Simulation summary

Task: estimate the r2SCAN result for an In atom (bonded to 5 O at 2.08 to 2.21 Å) in amorphous InGaZnO4 (cooled at 270 K/ps) (defect-free, quenched sample 1) (remark: such values missed their lab check, which had only other elements; a learned potential made the glass).
Answer: C_Q(¹¹⁵In) 184 MHz and quadrupolar asymmetry parameter η_Q 0.54